Calculated properties

Formula	Space group	Case	Method	Remark	Result	expt.
IrCo$_{8}$	I4/mmm	-	MACE-MPA-0 (machine-learned potential)	-	E$_{form}$ 0.03 eV/atom	-
CaPdSi	P2$_{1}$/c	In$_{Pd}$ defect, 1/8 substitution	BEEF-vdW	-	electronic density of states near the Fermi level (within about 0.4 eV) 0.382 states/eV per atom	-
Sc$_{2}$SbSe	Pnma	-	optPBE-vdW	doubtful: it includes the strain energy of another functional's geometry	E$_{form}$ -1.33 eV/atom	-
InGa3AsSb3	Pm	Ge substituting for Sb (site 2 of 3), 1 in 12	GGA-PBEsol	-	substitution energy E$_{sub}$ 0.29 eV	-
PdHg	P2$_{1}$3	-	r2SCAN+SOC	doubtful: it includes the strain energy of another functional's geometry	E$_{form}$ -0.20 eV/atom	PdHg (P4/mmm): formation enthalpy = -11.3 kcal/mol
tetragonal SiS2	I-42d	Mn substituting for Si, 1 in 8	GGA-PBEsol	-	substitution energy E$_{sub}$ 1.84 eV	-
Ta$_{2}$Rh$_{3}$Ni$_{3}$	Pmmm	V$_{Ta}$[0] defect, 32-atom supercell, referenced to the pure elements	GGA-PBEsol	-	defect formation energy 4.14 eV	-
LaZn$_{2}$GaGe	Cmme	Sb$_{Ge}$ defect, 1/6 substitution	HSE	-	substitution energy E$_{sub}$ 0.43 eV	-
NaLiTe(010) surface	Pnma	9.1 Å thick	HSE	-	calculated bandgap energy 2.84 eV	-
Bi$_{5}$Se$_{8}$(001) surface	F$\bar{4}$3m	17.9 Å thick	r²SCAN	-	electronic density of states near the Fermi level (within about 0.2 eV) 0.373 states/eV per atom	-
Zr$_{10}$FeSb$_{5}$	C2	Hf$_{Zr}$ defect (6-fold site), 1/20 substitution	r²SCAN	doubtful: it includes the strain energy of another functional's geometry	substitution energy E$_{sub}$ 0.27 eV	-
Cd$_{3}$Hg$_{2}$Te$_{5}$	Imm2	-	HSE	-	calculated bandgap energy 0.77 eV	-
Y$_{6}$In$_{2}$C(111) surface	Fm$\bar{3}$m	22.4 Å thick	HISS	-	electronic density of states near the Fermi level (within about 0.2 eV) 0.628 states/eV per atom	-
Hf$_{3}$In$_{5}$	Cmmm	-	GGA-PBEsol	-	shear sound speed (polycrystalline) 2.150 km/s; Debye characteristic temperature from elastic data 257.7 K	-
RbBS$_{2}$	-	thin film exposing the (11$\bar{2}$0) face, thickness of about 8 Å, with substitution of the outermost Rb by K	r²SCAN	-	EA 1.19 eV	-
Ag$_{9}$ZnIn$_{2}$	P4/mmm	-	r2SCAN+rVV10	-	electronic density of states near the Fermi level (within about 0.4 eV) 0.274 states/eV per atom	-